Computed values

With LAK on r²SCAN geometries, we obtain for a Ga atom (bonded to 4 O; 3.65 Å from the defect) at an O vacancy (charge 0; the missing O was bonded to 2 Ga and 1 Zn; nearest metals Ga at 1.2 Å, Ga at 1.6 Å, Zn at 2.5 Å, Ga at 3.1 Å and Ga at 3.3 Å) in non-crystalline Ga-Zn oxide of metal composition Ga:Zn = 5:1 (remark: such values missed their lab check; a learned potential made the glass) a ⁷¹Ga quadrupole coupling C_Q (eQV_zz/h) of -22.2 MHz.
With r²SCAN, we obtain for a Ga atom (bonded to 5 O; to 4 O without the defect; 3.77 Å from the defect) at an O vacancy (charge 0; the missing O was bonded to 2 Ga and 1 Zn; nearest metals Ga at 1.5 Å, Ga at 1.6 Å, Zn at 2.3 Å, Zn at 3.3 Å and Ga at 3.6 Å) in non-crystalline Ga-Zn oxide of metal composition Ga:Zn = 1:1 (remark: such values missed their lab check; a learned potential made the glass) a ⁷¹Ga quadrupole coupling C_Q (eQV_zz/h) of -18.3 MHz and a quadrupolar asymmetry of 0.73.
With HSE06 on r²SCAN geometries, we obtain for a Ga atom (bonded to 5 O; 3.92 Å from the defect) at an O vacancy holding one H (charge -1; as H on metal; the missing O was bonded to 3 In and 1 Zn; nearest metals In at 1.7 Å, Zn at 1.7 Å, In at 2.1 Å, In at 2.5 Å and Ga at 3.6 Å) in amorphous InGaZnO4 (remark: such values missed their lab check; a learned potential made the glass; it may ionize in a larger cell; metals trap two of the electrons, and in HSE06 such forms are almost never as stable as charge +1) a ⁷¹Ga quadrupole coupling C_Q (eQV_zz/h) of -13.7 MHz.
With HSE06 on r²SCAN geometries, we obtain for a Ga atom (bonded to 4 O; 2.14 Å from the defect) at an O vacancy with two H 3.9 and 4.1 Å away (charge 0; as two H on metals; the missing O was bonded to 3 Ga; the metals nearest to the vacant site are Ga at 2.1 Å, Ga at 2.1 Å, Ga at 2.8 Å, Ga at 2.9 Å and Ga at 2.9 Å) in non-crystalline In-Ga oxide of metal composition In:Ga = 1:5 (remark: such values missed their lab check; a learned potential made the glass; includes a lasting rearrangement of the glass) a ⁷¹Ga quadrupole coupling C_Q (eQV_zz/h) of -19.9 MHz.
With HSE06 on r²SCAN geometries, we obtain for a Ga atom (bonded to 4 O; to 5 O without the defect; 2.85 Å from the defect) at an O vacancy holding one H (charge -1; as H on metal; the missing O was bonded to 3 Ga; nearest metals Ga at 1.2 Å, Ga at 1.8 Å, Ga at 2.8 Å, Ga at 2.9 Å and Zn at 3.5 Å) in amorphous Ga-Zn oxide (Ga:Zn = 2:1) (remark: such values missed their lab check; a learned potential made the glass; metals trap two of the electrons) a ⁷¹Ga quadrupole coupling C_Q (eQV_zz/h) of 19.3 MHz.
With LAK on r²SCAN geometries, we obtain for a Ga atom (bonded to 5 O; to 4 O without the defect; 3.69 Å from the defect) at interstitial H (charge -1; as a hydroxyl; nearest metals Zn at 2.3 Å, In at 2.5 Å, Zn at 2.6 Å, In at 2.8 Å and In at 2.8 Å) in amorphous oxide with a metal composition of In:Ga:Zn = 2:1:3 (remark: such values missed their lab check; a learned potential made the glass; it may ionize in a larger cell; metals trap two of the electrons, and in HSE06 such forms are almost never as stable as charge +1) a ⁷¹Ga quadrupole coupling C_Q (eQV_zz/h) of 13.8 MHz.
With HSE06 on r²SCAN geometries, we obtain for a Ga atom (bonded to 4 O; to 5 O without the defect; 1.73 Å from the defect) at an O vacancy (charge 0; the missing O was bonded to 3 Ga; nearest metals Ga at 1.6 Å, Ga at 1.7 Å, Ga at 1.8 Å, Ga at 3.2 Å and Ga at 3.4 Å) in non-crystalline Ga2O3 (remark: such values missed their lab check; a learned potential made the glass) a ⁷¹Ga quadrupole coupling C_Q (eQV_zz/h) of 12.8 MHz.
With HSE06 on r²SCAN geometries, we obtain for a Ga atom (bonded to 4 O at 1.80 to 1.90 Å) (the higher in coupling of 2 such) in amorphous oxide with a metal composition of In:Ga:Zn = 1:4:1 (quenched, defect-free, sample ID 8) (remark: such values missed their lab check; a learned potential made the glass) a ⁷¹Ga quadrupole coupling C_Q (eQV_zz/h) of 26.3 MHz.
Calculations on a Ga atom (bonded to 5 O at 1.84 to 2.21 Å) in amorphous oxide with a metal composition of In:Ga:Zn = 10:1:1 (quenched, defect-free, sample ID 7) with r²SCAN (remark: such values missed their lab check; a learned potential made the glass) yield a ⁷¹Ga quadrupole coupling C_Q (eQV_zz/h) of 19.2 MHz and a quadrupolar asymmetry of 0.71.
Calculations on a Ga atom (with a share of the trapped electrons; neighbours O at 1.85, 1.88 and 1.95 Å; nearest metal In at 2.96 Å; 3.04 Å from the defect) at interstitial H (charge -1; as a hydroxyl; nearest metals Ga at 2.3 Å, In at 2.6 Å, In at 2.8 Å, Ga at 3.0 Å and In at 3.3 Å) in non-crystalline In-Ga oxide of metal composition In:Ga = 3:1 with r²SCAN (remark: such values missed their lab check; a learned potential made the glass; the structure isn't a minimum in HSE06; it may ionize in a larger cell; metals trap two of the electrons, and in HSE06 such forms are almost never as stable as charge +1; includes a lasting rearrangement of the glass) yield a ⁷¹Ga quadrupole coupling C_Q (eQV_zz/h) of 15.1 MHz and a quadrupolar asymmetry of 0.65.
Calculations on a Ga atom (bonded to 4 O; 2.51 Å from the defect) at interstitial H (charge -1; as H on metal; nearest metals Ga at 1.8 Å, In at 1.9 Å, Ga at 2.5 Å, Ga at 2.9 Å and Ga at 3.1 Å) in non-crystalline In-Ga oxide of metal composition In:Ga = 2:1 with LAK on r²SCAN geometries (remark: such values missed their lab check; a learned potential made the glass; usually not the lowest form at this charge) yield a ⁷¹Ga quadrupole coupling C_Q (eQV_zz/h) of -10.4 MHz.
Calculations on a Ga atom (bonded to 4 O; 3.40 Å from the defect) at interstitial H (charge -1; as H on metal; nearest metals In at 1.8 Å, In at 2.2 Å, In at 2.5 Å, Ga at 3.0 Å and Ga at 3.2 Å) in non-crystalline In-Ga oxide of metal composition In:Ga = 1:1 with LAK on r²SCAN geometries (remark: such values missed their lab check; a learned potential made the glass; usually not the lowest form at this charge) yield a ⁷¹Ga quadrupole coupling C_Q (eQV_zz/h) of 14.8 MHz.